First-principles data

## Ti₄CuAg (P4/mmm, tetragonal)
HSE results
formation energy from the elements: -0.08 eV per atom

## LuCo₂Ge₂ (I4/mmm, tetragonal)
MACE-MPA-0 (machine-learned potential) results
cell volume per atom: 15.5 A^3/atom